crystal; space group; system; theory; remark; result
Zn2HgS3(100) slab; Imm2; 7.8 Å film; EV93; -; valence band maximum below the vacuum level 5.6 eV
AlGa2As2P; F222; -; PBEsol; -; formation energy per atom 0.0 eV/atom
Pt8Mo(110) slab; I4/mmm; 11.8 Å film; PBEsol; -; vacuum work function 5.5 eV
CdZn2Te3; Cmc21; (100) surface, 19.7 Å film; HSEsol; -; calculated smallest direct gap 2.189 eV
ordered HgS0.4Te0.6(100) slab; I-4m2; 8.9 Å film; LDA; doubtful: the cells may differ in a second way, such as a distortion that only some of them made, so their differences needn't come from the stated change; valence band maximum below the vacuum level 5.3 eV
SnSSe; C2/c; two-dimensional structure, 1 layer; rVV10; -; EA 5.5 eV
SrPt2GaGe; P4/nmm; neutral Pt vacancy (4-fold site), 30-atom cell, from the pure elements; PET-OMat-S (machine-learned potential); -; formation energy E_f 1.3 eV
SrRuOsO6; P312; -; mBEEF; doubtful: the run may have ended in a false, metastable or unconverged electronic or spin state; largest atomic spin magnetic moment 0.000 μ_B
NbCoGe; F-43m; -; PBEsol; -; mean atomic volume 15 Å3/atom
SnAlSc6; P4/mmm; -; r2SCAN; -; "lattice parameter along the a axis 4.469 angstrom; length of lattice vector c 8.935 angstrom"
PdPtSc2; P4/mmm; -; PBEsol; -; density of states N(E) averaged over approximately E_F ± 0.4 eV 0.669 states/eV per atom
SrScP; P4/nmm; (100) surface, 10.4 Å film; MS1; doubtful: it includes the strain energy of another functional's geometry; surface energy γ 0.8 J m⁻²
Zn3S2Te; Imm2; neutral zinc vacancy defect (Vac_Zn) (next to 2 S and 2 Te), 30-atom cell; HSE06; -; "average outward breathing displacement of the defect's nearest neighbours -0.257 angstrom; largest displacement of a host atom 0.596 angstrom"
SnMnSe4; P2/m; two-dimensional structure, 3 layers; rVV10; -; "density of states N(E) averaged over approximately E_F ± 0.2 eV 0.313 states/eV per atom; spin polarization near the Fermi level 6.07 %; largest atomic spin magnetic moment 2.944 μ_B"
Mo3Ta2; I4/mmm; rhenium-on-molybdenum substitution (Re_Mo) (14-fold site), 1 in 15; r2SCAN; -; ΔE_sub -0.5 eV
In7As6Sb; P1; -; HSE06; -; "calculated largest energy gap near the Fermi level 0.264 eV; calculated energy gap between occupied and unoccupied states 0.264 eV"